{"compound": "monoclinic K4ThO4 (20-1)", "space_group": "C2/m", "method": "r²SCAN", "specific surface energy [J m⁻²]": 0.27}
{"compound": "Y12Ni6Zn", "space_group": "Im-3", "system": "(211) surface", "method": "r²SCAN", "specific surface energy [J m⁻²]": 1.17}
{"compound": "cubic Cd6PtO8 (110)", "space_group": "Fm-3m", "method": "r²SCAN", "specific surface energy [J m⁻²]": 1.51}
{"compound": "rhombohedral KBO2 (12-32)", "space_group": "R-3c", "method": "r2SCAN+rVV10", "specific surface energy [J m⁻²]": 0.53}
{"compound": "cubic Sc3MoN4 (100)", "space_group": "I-43m", "method": "r²SCAN", "specific surface energy [J m⁻²]": 1.39}
{"compound": "SrAlSi", "space_group": "P-6m2", "system": "(10-12) surface", "method": "r²SCAN", "specific surface energy [J m⁻²]": 0.94}
{"compound": "Cu2ZnSiSe3S", "space_group": "P1", "system": "(100) surface", "method": "r2SCAN+rVV10", "specific surface energy [J m⁻²]": 0.62}
{"compound": "tetragonal Zr3Si (201)", "space_group": "P4_2/n", "method": "r²SCAN", "specific surface energy [J m⁻²]": 1.97}
{"compound": "Ca3AlN3", "space_group": "P21/c", "system": "(100) surface", "method": "r²SCAN", "specific surface energy [J m⁻²]": 1.03}
{"compound": "tetragonal AgCuAl2Te4 (101)", "space_group": "I-4", "method": "r²SCAN", "specific surface energy [J m⁻²]": 0.36}
{"compound": "rhombohedral Bi8S3 (01-18)", "space_group": "R-3m", "method": "r²SCAN", "specific surface energy [J m⁻²]": 0.37}
{"compound": "trigonal Na7Cd2 (20-21)", "space_group": "P-3m1", "method": "r2SCAN+rVV10", "specific surface energy [J m⁻²]": 0.34}